| Compound | Symmetry | System | Method | Remark | Result |
|---|---|---|---|---|---|
| HfZrC2 | No. 123 | - | PBE | - | average DOS within approximately ±0.2 eV of the Fermi level 0.139 states/eV per atom |
| KNaF2 (11-20) surface | No. 166 | 8.7 Å thick | PBEsol | - | theoretical bandgap energy 4.83 eV |
| W3S4Se2 | Cm | - | PET-OMAD-S (machine-learned potential) | doubtful: it includes the strain energy of another functional's geometry | formation enthalpy -0.80 eV atom⁻¹ |
| Ge3Si3N8 | No. 174 | neutral point defect V(N) (next to 3 Ge), 28-atom host supercell, chemical potentials taken from the elemental phases | PBEsol | - | formation energy 3.14 eV |
| GaAl | No. 166 | point defect Sn(Ga), 12.5% Sn-doped | RPBE | doubtful: the k-mesh, or the interpolation on it, may be too coarse | average DOS within approximately ±0.4 eV of the Fermi level 0.410 states/eV per atom |
| GaAl2As3 (100) surface | No. 44 | 10.2 Å thick | PET-OMAD-S (machine-learned potential) | - | surface energy per unit area 0.74 J/m^2 |
| Al8GeP7 | No. 115 | distant pair | r2SCAN | doubtful: it includes the strain energy of another functional's geometry | defect pairing energy (negative when pairing is favourable) -0.231 eV |
| Ga3P2Sb | No. 156 | point defect Zn(Ga) (next to 4 P), 8.33% Zn-doped | PBE | - | average DOS within approximately ±0.4 eV of the Fermi level 0.086 states/eV per atom |